{"formula": "H at an interstitial site near the interface between (001)-oriented silicon and its SiO2 overlayer in model 3", "case": "host a-SiO2, depth from interface 1: 1.3 Å, bonded neighbors: 1 Si at q = +1, 1 Si at q = -1", "xc": "hybrid DFT (HSE06)", "remark": "one site in one model; its rebonding leaves an atom further out short of a bond", "net spin moment of the cell at charge -1 [μB]": 0.00, "nearest-neighbour distance of the H atom (H–Si), q = -1 [angstrom]": 1.488, "intrinsic atomic orbital (IAO) partial charge of H in charge state -1 [e]": -0.18}
{"formula": "free-standing 1H-MoS2 monolayer with one top-face S monovacancy and a single Br atom on the sheet", "case": "landing position, incidence from above", "xc": "rev-vdW-DF2 on r2SCAN+rVV10 geometries", "M_tot (spin) [μB]": 1}